According to GGA-PBE, the (101) surface of theta-Al2Cu in I4/mcm (9.5 Å film) has a workfunction of 4.53 eV.
At the GGA-PBEsol level, the (010) face of Pb6S5Se in C2/m (film thickness 18.9 Å) shows a workfunction of 4.22 eV.